First-principles data

G₀W₀@r²SCAN (with r²SCAN's spin-orbit coupling added) predicts that K2Na3IO6 (No. 12) has a computed lowest direct G₀W₀ quasiparticle gap including SOC of 5.51 eV and a lowest direct bandgap relative to the fundamental bandgap (one-shot GW with spin-orbit interaction) of 0.24 eV.
PBEsol predicts that CrB-type strontium monogermanide (No. 63) has a ΔE_f of -0.67 eV/atom.
HSE06 gives Nd3CuSnS7 (P63) (remark: 4f levels left out) a computed E_g (direct) of 2.75 eV.
RPBE against the same mixture gives half-Heusler YNiBi (compare: mixture) a RPBE reaction energy for formation from the competing phases of -65 meV atom⁻¹.